FeAu2CrS4 (P-3m1) by r²SCAN -> me* (DOS) 1.9 m0, effective DOS Nc (T = 300 K) 6.6e+19 per cm³, energy offset of the next same-spin conduction band 0.54 eV, effective hole mass 0.70 m0, mh* (DOS) 1.2 m0, effective density of states at the valence band edge at room temperature 3.3e+19 per cm³
Ba3NCl3 (C2/m) by r²SCAN+rVV10 -> me* (DOS) 0.47 m0, effective DOS Nc (T = 300 K) 8.1e+18 per cm³, gap to the next-higher conduction band 0.84 eV, effective hole mass 9.9 m0, mh* (DOS) 7.0 m0, effective density of states at the valence band edge at room temperature 4.7e+20 per cm³
PdP2 (C2/c) by r²SCAN -> me* (DOS) 0.54 m0, effective DOS Nc (T = 300 K) 9.9e+18 per cm³, gap to the next-higher conduction band 0.76 eV, effective hole mass 0.71 m0, mh* (DOS) 2.5 m0, effective density of states at the valence band edge at room temperature 9.8e+19 per cm³
Ac2LaNa3S6 (C2/m) by r²SCAN+rVV10 -> me* (DOS) 1.5 m0, effective DOS Nc (T = 300 K) 4.4e+19 per cm³, gap to the next-higher conduction band 0.37 eV, effective hole mass 1.9 m0, mh* (DOS) 6.3 m0, effective density of states at the valence band edge at room temperature 4e+20 per cm³
ZrAgNaSe3 (P21/m) by r²SCAN -> me* (DOS) 0.92 m0, effective DOS Nc (T = 300 K) 2.2e+19 per cm³, gap to the next-higher conduction band 0.23 eV, effective hole mass 0.70 m0, mh* (DOS) 1.1 m0, effective density of states at the valence band edge at room temperature 2.9e+19 per cm³
Tl2Rh2NpS6 (C2/m) by r²SCAN -> me* (DOS) 0.98 m0, effective DOS Nc (T = 300 K) 2.4e+19 per cm³, energy offset of the next same-spin conduction band 0.44 eV, effective hole mass 2.0 m0, mh* (DOS) 1.9 m0, effective density of states at the valence band edge at room temperature 6.7e+19 per cm³
InFeRbF6 (C2) by r²SCAN+U -> me* (DOS) 0.41 m0, effective DOS Nc (T = 300 K) 6.5e+18 per cm³, energy offset of the next same-spin conduction band 3.94 eV, energy distance to the bottom of the conduction band of opposite spin 0.13 eV, mh* (DOS) 26 m0, effective density of states at the valence band edge at room temperature 3.4e+21 per cm³
Cm2ReO5 (I4/m) by r²SCAN -> me* (DOS) 3.1 m0, effective DOS Nc (T = 300 K) 1.4e+20 per cm³, energy offset of the next same-spin conduction band 0.18 eV, effective hole mass 4.3 m0, mh* (DOS) 11 m0, effective density of states at the valence band edge at room temperature 9.7e+20 per cm³
SnCd3S2F6 (C2/m) by r²SCAN -> me* (DOS) 0.33 m0, effective DOS Nc (T = 300 K) 4.8e+18 per cm³, gap to the next-higher conduction band 2.69 eV, effective hole mass 2.5 m0, mh* (DOS) 6.4 m0, effective density of states at the valence band edge at room temperature 4.1e+20 per cm³
AlYSe3 (Pm) by r²SCAN+rVV10 -> me* (DOS) 1.3 m0, effective DOS Nc (T = 300 K) 3.9e+19 per cm³, gap to the next-higher conduction band 0.69 eV, effective hole mass 0.72 m0, mh* (DOS) 2.9 m0, effective density of states at the valence band edge at room temperature 1.2e+20 per cm³
RhLaO3 (Cmcm) by r²SCAN -> me* (DOS) 5.1 m0, effective DOS Nc (T = 300 K) 2.9e+20 per cm³, gap to the next-higher conduction band 0.00 eV, effective hole mass 2.3 m0, mh* (DOS) 3.7 m0, effective density of states at the valence band edge at room temperature 1.8e+20 per cm³
Na3LiTi2Si4O14·2H2O (C2/c) by r²SCAN -> me* (DOS) 30 m0, effective DOS Nc (T = 300 K) 4.1e+21 per cm³, gap to the next-higher conduction band 0.00 eV, effective hole mass 22 m0, mh* (DOS) 19 m0, effective density of states at the valence band edge at room temperature 2e+21 per cm³